Simulation summary

We ran r²SCAN+rVV10 on TlSrCl3 (Pnma, No. 62) and found that its formation energy from the elements is -2.20 eV/atom.
When ReGeAs (C2/m, No. 12) is calculated with DFT (r2SCAN), the formation energy from the elements is -0.03 eV/atom.